Within HSE06+BSE, C₆H₇BrO₃ (P1) is found to have an Eb (lowest direct exciton) of 2.121 eV, a spectral position of the lowest-energy bright exciton of 4.777 eV and an index of refraction at 589 nm (excitons included) of 1.723.
C₂H₆Zn (P2₁/c) (P = 8 GPa) was studied in rVV10 (remark: without LO-TO splitting), where its highest-frequency Γ mode without LO–TO splitting equals 3119 cm-1.
YMnC₂ (Cmcm) (up-down-up-down spin configuration) was studied in PBEsol, where its a-axis lattice constant equals 4.270 Å, its length of lattice vector b equals 9.189 Å, its cell parameter along the c axis equals 4.712 Å, its volumetric mass density equals 6.030 g cm⁻³ and its average nearest-neighbor distance equals 1.841 Å.
A freestanding sheet of InGaSSe (biaxial in-plane strain ε = +0.75%) was studied in WC, where its mh* (harmonic average over directions) equals 0.614 m₀.